Simulation summary

PBEsol gives tetragonal Y2Co2In (space group P4/mbm) (remark: doubtful) a magnetization M of 0.1 Bohr magnetons per atom.
r2SCAN gives an isolated sheet of monoclinic CoPtSe4 (space group P2/m) (layer number N = 1) a density of states within about 0.2 eV of the Fermi energy of 0.628 states/eV per atom.
r2SCAN+SOC predicts that the point defect Al_La× in tetragonal La2Pd4Al3Si (space group P-4m2) (supercell size: 30 atoms) has a density of states within about 0.4 eV of the Fermi energy of 0.539 states/eV per atom.
r2SCAN gives rhombohedral V2CGe (space group R3m) a mean atomic volume of 12 Å³/atom.
r2SCAN gives monoclinic Pd7In3 (space group C2/m) an a-axis lattice constant of 14.48 Å, a lattice parameter b of 4.117 Å and a c-axis lattice parameter of 5.669 Å.
PBEsol+DMFT gives trigonal MnCu3Al6 (space group P3m1) a maximum dynamically screened moment of a d shell in the paramagnetic state of 1.187 μB and a largest unscreened (instantaneous) d-shell local moment of 2.157 μB.
PBEsol predicts that the point defect P_N (site 1 of 2) in rhombohedral HfNb4MoN6 (space group R3) (substituted fraction x = 1/24) has a density of states within about 0.4 eV of the Fermi energy of 0.241 states/eV per atom.
r2SCAN-L predicts that the point defect Pb_Cd in cubic CdO (space group Fm-3m) (substituted fraction x = 1/16) (remark: doubtful: it includes the strain energy of another functional's geometry) has a substitutional energy of 0.5 eV.
HSE06 gives the (10-11) surface of CaMg2P2O8 (space group P-3) (11.5 Å film) an E_vac − E_CBM of 1.6 eV.
vdW-DF gives the point defect Te_P (9-fold site) in orthorhombic Pd2P (space group Cmc21) (x_Te = 12.5%) a density of states within about 0.4 eV of the Fermi energy of 0.342 states/eV per atom.
SOGGA gives orthorhombic CrMnFeNi5 (space group Immm) (remark: doubtful) an enthalpy of formation of 0.0 eV per atom.
PET-OMat-S (machine-learned potential) gives Li3ClI2 (space group Imm2) (remark: without LO-TO splitting) an ω_max(Γ) of 343 1/cm.
r2SCAN gives the (101) surface of CaWO4 (space group I41/a) (4.7 Å film) a computed direct gap E_g,dir of 5.485 eV.
HSE06 gives orthorhombic NbVMoSi (space group Ama2) a bulk elastic modulus of 226 GPa.
Experiment gives I2 (orthorhombic) a band gap of 1.3 eV (approximate value). TM predicts that monoclinic I (space group C2) has a computed width of the largest electronic gap close to E_F of 1.036 eV and a computed E_gap (HOMO-LUMO) of 1.036 eV.
r2SCAN gives a (100)-oriented tetragonal YScCu surface (space group P4/nmm) (thickness t = 11.1 Å) a surface energy σ of 1.3 J m-2.
r2SCAN gives a (010)-oriented orthorhombic La2AlSi surface (space group Amm2) (thickness t = 4.5 Å) a mean nearest-neighbour distance of 2.754 Å, a film thickness measured between the outermost atomic centers of 2.826 Å and a shortest interatomic distance d_min of 2.525 Å.
r2SCAN predicts that monoclinic In5GaN6 (space group P2) has an a-axis lattice constant of 4.920 Å, a lattice parameter b of 4.921 Å and a c-axis lattice parameter of 7.771 Å.
mBEEF predicts that tetragonal Sc2ZnAl (space group P4/mmm) has a density of states within about 0.2 eV of the Fermi energy of 0.556 states/eV per atom and a ⟨v_F⟩ of 3.860 10⁵ m/s.
r2SCAN predicts that Pb4Sn4Se5STe2 (space group Fmm2) has an excess enthalpy over a mechanical mixture of Pmm2 Pb2Sn2S3Te and Pmm2 Pb2Sn2Se3Te of -1.909 meV per atom.
rVV10 gives the point defect Sb_Se (site 8 of 10) in monoclinic Ta2Nb2MoSe10 (space group Cm) (substituted fraction x = 1/30) a density of states within about 0.4 eV of the Fermi energy of 0.620 states/eV per atom.
r2SCAN+D4 predicts that Rb substituting for Cs (10-fold site) in CsPH (space group P1) (1 in 12) has a substitutional energy of 0.1 eV.
HSE06 predicts that a (110)-oriented tetragonal Ti4AuZn surface (space group P4/mmm) (thickness t = 8.5 Å) has a work function Φ of 4.2 eV.
PBEsol+DMFT predicts that a (0001) slab of Cr2Mn (roughly 12 Å in thickness, a {111} face of the cubic parent, outermost chromium substituted with molybdenum) has a maximum dynamically screened moment of a d shell in the paramagnetic state of 0.735 μB, a largest unscreened (instantaneous) d-shell local moment of 2.108 μB and a quasiparticle mass renormalization of 1.439.
LDA predicts that the point defect Ir_Zr× in trigonal Zr3IrCoNiAl3 (space group P3) (vs. pure elements, 27 atoms/cell) (remark: doubtful: it includes the strain energy of another functional's geometry) has an energy of formation of 1.7 eV.
WC gives Sb substituting for Sn in Cd3ZnSn2O8 (space group Imm2) (1 in 4) a computed E_gap (HOMO-LUMO) of 0.000 eV.
HSEsol predicts that a (111)-oriented L12 PtNi3 surface (thickness t = 8.3 Å) (remark: doubtful) has a magnetization M of 0.9 Bohr magnetons per atom.
r2SCAN+SOC predicts that tetragonal HfZrBi (space group I4mm) has a density of states within about 0.2 eV of the Fermi energy of 0.880 states/eV per atom and a ⟨v_F⟩ of 2.728 10⁵ m/s.
PBEsol gives the point defect Ti_Ta× in trigonal Ti2TaMo3 (space group P3m1) (supercell size: 36 atoms) a density of states within about 0.4 eV of the Fermi energy of 1.063 states/eV per atom.
r2SCAN predicts that monoclinic SnGeSi2O8 (space group Pm) has a computed electronic band gap of 3.2 eV.
HSE06 gives rhombohedral Ba3SrPt3 (space group R-3) a density of states within about 0.4 eV of the Fermi energy of 0.426 states/eV per atom.
Hartree-Fock predicts that trigonal AlSiS3 (space group P-31m) has a bulk elastic modulus of 83 GPa.